First-principles data

amorphous In-Ga oxide (In:Ga = 1:2), O atom (bonded to 2 In and 1 Ga; 3.94 Å from the defect) at an O vacancy holding two H (charge 0; as two H on metals; the missing O was bonded to 3 Ga; nearest metals Ga at 1.9 Å, Ga at 2.3 Å, Ga at 2.4 Å, Ga at 2.9 Å and Ga at 3.0 Å) | LAK on r2SCAN geometries (remark: such values missed their lab check; a learned potential made the glass) | ¹⁷O NMR quadrupolar coupling parameter C_Q 4.13 MHz